PBEsol gives beryllium- and zirconium-codoped wurtzite GaN, with 25% and 25% of cation sites occupied, respectively (0 GPa, Ga24Be12Zr12N48 quasirandom supercell, single configuration) (remark: not checked against measurements) a longitudinal bulk acoustic wave velocity along the c axis, open circuit of 6.94 km s⁻¹.